Computed values

* Ca2Zn3 in No. 71, Al_Zn defect (site 1 of 2), 16.7% Al-doped: r2SCAN meta-GGA a 4.446 Å, b-axis lattice constant 5.385 Å, unit cell dimension c 9.449 Å, average of the 4 shortest interatomic distances from the doping site 2.629 Å, ΔV_atom/V_atom 0.958 %
* CaSn2Zn2 (100) surface in No. 139, 6.7 Å thick: PET-OMAD-S (machine-learned potential) surface formation energy 0.60 J m⁻²
* Al4GaPt (110) surface in No. 141, 6.3 Å thick: HSE06 hybrid DFT (remark: doubtful: it includes the strain energy of another functional's geometry) surface formation energy 1.32 J m⁻²
* ordered Ba0.5Sr1.5Au3 in No. 38: PET-OMAD-S (machine-learned potential) K0 44 GPa